First-principles data

Q: What does rMS-RPBEl give for CdHgBi2As2 (space group Pm)?
A: The D(E) averaged from about 0.4 eV below to about 0.4 eV above EF is 0.363 states/eV per atom and the enthalpy of mixing ΔH_mix from the P3m1 end members HgBiAs and CdBiAs is 3.219 meV/atom.

Task: estimate the PBEsol result for Au6Sb3Te2Se (space group Cm).
Answer: min. optical phonon freq. at Γ (imag. as negative) 42.18 cm^-1

Q: What does HSE06 give for La2PbSnO6 (space group R-3, #148)?
A: The calculated bandgap is 3.39 eV.

Task: estimate the PBEsol result for La2TaNb3Ru4 (space group C222).
Answer: Debye characteristic temperature from elastic data 245.2 K

Q: What does HSE06 give for CaGa2P2O7 (space group R32) (on the lattice of CaGa2As2O7)?
A: The ⟨dNN⟩ is 1.740 angstrom and the average of the 3 shortest interatomic distances from the P site is 1.642 angstrom.

Q: What does optB86b-vdW give for L12 Pt3Ag (remark: doubtful)?
A: The D(E) averaged from about 0.2 eV below to about 0.2 eV above EF is 0.947 states/eV per atom.

Task: estimate the PBEsol result for K4IBrCl2F4 (space group Amm2, #38) (-1.5% biaxial strain in the (001) plane).
Answer: strain energy per atom 1.126 meV/atom and half-trace of the in-plane stress tensor (compression negative) -0.456 GPa

Q: What does PBEsol give for Cu2AuSn2 (space group P3m1, #156) (remark: without LO-TO splitting)?
A: The highest Γ-point phonon frequency is 191 cm^-1.

Q: What does r²SCAN give for PtGe (space group P3m1) (remark: without LO-TO splitting)?
A: The highest Γ-point phonon frequency is 230 cm^-1.

Q: What does r²SCAN give for Zn2SeTe (space group P3m1, #156)?
A: The average electron effective mass is 0.13 m₀.

Q: What does r²SCAN give for PdCu2Sn4 (space group R-3m, #166)?
A: The D(E) averaged from about 0.2 eV below to about 0.2 eV above EF is 0.349 states/eV per atom.

Task: estimate the r²SCAN+rVV10 result for RuIrNiAl3 (space group P4mm, #99).
Answer: D(E) averaged from about 0.2 eV below to about 0.2 eV above EF 0.249 states/eV per atom, Drude plasma energy ħω_p averaged over directions 4.679 eV, Drude plasma frequency for light polarized in the basal plane 4.974 eV, ωp ∥ c 4.023 eV, direction-averaged ρλ 15.41 10⁻¹⁶ Ω m² and in-plane ρλ product 12.68 10⁻¹⁶ Ω m²

Q: What does PBEsol give for sodium hexafluorotantalate (NaTaF6) (space group Fm-3m, #225)?
A: The Poisson's ratio (Hill) is 0.318.

Q: What does PBEsol give for BaAl2O4 (space group C2) (-3.6% uniaxial strain along [001])?
A: The a-axis length is 9.151 angstrom, the lattice parameter b is 5.230 angstrom, the cell length c is 8.552 angstrom, the density is 4.145 g cm⁻³, the ⟨dNN⟩ is 1.881 angstrom and the longest Ba–X distance (X = first-shell neighbor) is 3.635 angstrom.
In experiments on unstrained BaAl2O4 (P63), the density is 3.99 g/cm³.

Task: estimate the r²SCAN result for MgCu2Ga2S5 (space group Cm).
Answer: reciprocal of the direction-averaged inverse hole effective mass 0.814 m₀ and largest normal-mode wavenumber at the simulation cell's Brillouin-zone center 404.6 cm^-1

Q: What does PBEsol give for LiMgBi (space group R-3m)?
A: The min. optical phonon freq. at Γ (imag. as negative) is 39.68 cm^-1.

Task: estimate the WC result for TlSbF4 (space group C2, #5) (-2% biaxial strain in the (001) plane).
Answer: calculated bandgap 4.26 eV

Q: What does PET-OMat-S (machine-learned potential) give for In3Ga2B2P7 (space group R3m, #160)?
A: The enthalpy of formation is -0.02 eV atom⁻¹.

Task: estimate the HSE12 result for Mn2AuC (space group C2/m, #12).
Answer: D(E) averaged from about 0.4 eV below to about 0.4 eV above EF 0.214 states/eV per atom, spin polarization near the Fermi level 26.72 % and highest spin moment of any atom 3.687 Bohr magnetons

Task: estimate the BEEF-vdW result for TiAg2In (space group P2/m, #10).
Answer: enthalpy of formation 0.07 eV atom⁻¹

Q: What does GAM give for TiAgZnSn (space group P4mm)?
A: The volume is 18.6 A^3/atom.

Q: What does r²SCAN give for Na4BaSb2 (space group R-3m, #166) (on the lattice of Na4BaAs2) (remark: without LO-TO splitting)?
A: The highest Γ-point phonon frequency is 252 cm^-1.

Task: estimate the r²SCAN result for Ag3PdNi (space group P2/m, #10) (at 16 GPa) (remark: doubtful).
Answer: spin polarization near the Fermi level -35.30 % and highest spin moment of any atom 0.521 Bohr magnetons

Task: estimate the PET-MAD-S 1.6 (machine-learned potential) result for AgCu6Si (space group P-6m2, #187).
Answer: volume 12.3 A^3/atom

Q: What does PBEsol give for Ba3SSe2 (space group P-3m1, #164)?
A: The Debye characteristic temperature from elastic data is 225.3 K.

Q: What does r²SCAN give for NaPd3B (space group P6/mmm, #191)?
A: The density is 7.951 g cm⁻³, the ⟨dNN⟩ is 2.256 angstrom, the a-axis length is 5.560 angstrom, the cell length c is 5.509 angstrom and the average of the 2 shortest interatomic distances from the Pd site is 2.132 angstrom.

Task: estimate the BEEF-vdW result for Zn3GaAlSe6 (space group R3m).
Answer: volume 24.1 A^3/atom

Q: What does r²SCAN give for MoSi2-type FeAl2 (space group I4/mmm, #139)?
A: The G_VRH is 132.8 GPa, the Young's modulus (Voigt–Reuss–Hill average) is 314.1 GPa, the elastic tensor component C11 is 306.4 GPa, the elastic tensor component C12 is 90.43 GPa and the elastic tensor component C13 is 114.2 GPa.

Q: What does evGW@r²SCAN give for HfZr2TiO8 (space group P-42m, #111)?
A: The calculated bandgap is 6.19 eV.

Q: What does PBEsol give for La2Mn2O3S2 (space group I4/mmm, #139) (remark: doubtful: the gap is so narrow that the bands may be crossed or inverted)?
A: The calculated bandgap is 0.05 eV.

Q: What does r²SCAN give for Ti2MoC2 (space group Cm, #8)?
A: The D(E) averaged from about 0.4 eV below to about 0.4 eV above EF is 0.392 states/eV per atom and the largest normal-mode wavenumber at the simulation cell's Brillouin-zone center is 704.6 cm^-1.

Task: estimate the PBEsol result for CsKH2Cl4 (space group I422, #97).
Answer: reciprocal of the direction-averaged inverse hole effective mass 1.295 m₀, elastic tensor component C11 17.29 GPa, elastic tensor component C12 17.89 GPa, elastic tensor component C13 8.55 GPa and elastic tensor component C33 19.35 GPa